formula & space group & method & remark & result \\
\hline
Fe6GaAl5 & Cmmm & r2SCAN meta-GGA & - & maximum atomic magnetic moment μ$_{max}$ 2.49 Bohr magnetons; volume magnetization μ$_{0M}$ 0.00 T; absolute spin polarisation at the Fermi level 0.00 %; energy by which FM order is favored over the best competing order -121 meV per magnetic atom \\
intermetallic Sc$_2$Zn$_3$ & Cmcm, No. 63 & r2SCAN meta-GGA & the magnetic order is undecided & maximum atomic magnetic moment μ$_{max}$ 0.24 Bohr magnetons; volume magnetization μ$_{0M}$ 0.00 T; absolute spin polarisation at the Fermi level 0.00 %; energy by which FM order is favored over the best competing order -2 meV per magnetic atom \\
intermetallic Co$_3$Ir & Pm$\bar{3}$m, No. 221 & r2SCAN meta-GGA & - & maximum atomic magnetic moment μ$_{max}$ 2.14 Bohr magnetons; volume magnetization μ$_{0M}$ 1.69 T; absolute spin polarisation at the Fermi level 55 %; energy by which FM order is favored over the best competing order 148 meV per magnetic atom \\
intermetallic Sr$_3$YIr$_8$ & R3m, No. 160 & r2SCAN meta-GGA & the magnetic order is undecided & maximum atomic magnetic moment μ$_{max}$ 0.24 Bohr magnetons; volume magnetization μ$_{0M}$ 0.08 T; absolute spin polarisation at the Fermi level 18 %; energy by which FM order is favored over the best competing order 4 meV per magnetic atom \\
SrCeSi$_4$ (strontium cerium silicide) & I$\bar{4}$m2, No. 119 & r2SCAN meta-GGA & the magnetic order is undecided & maximum atomic magnetic moment μ$_{max}$ 0.96 Bohr magnetons; volume magnetization μ$_{0M}$ 0.00 T; absolute spin polarisation at the Fermi level 0.00 % \\
Ce$_2$CO & I4$_1$/amd, No. 141 & r2SCAN meta-GGA & - & maximum atomic magnetic moment μ$_{max}$ 0.59 Bohr magnetons; volume magnetization μ$_{0M}$ 0.24 T; absolute spin polarisation at the Fermi level 63 %; energy by which FM order is favored over the best competing order 14 meV per magnetic atom \\
V$_2$Si$_2$O$_7$ & P$\bar{1}$, No. 2 & r2SCAN meta-GGA & - & maximum atomic magnetic moment μ$_{max}$ 1.53 Bohr magnetons; volume magnetization μ$_{0M}$ 0.00 T; energy by which FM order is favored over the best competing order -5 meV per magnetic atom \\
Fe$_3$CoB$_4$ (iron cobalt boride) & Pm, No. 6 & r2SCAN meta-GGA & - & maximum atomic magnetic moment μ$_{max}$ 2.12 Bohr magnetons; volume magnetization μ$_{0M}$ 0.00 T; absolute spin polarisation at the Fermi level 0.00 %; energy by which FM order is favored over the best competing order -44 meV per magnetic atom \\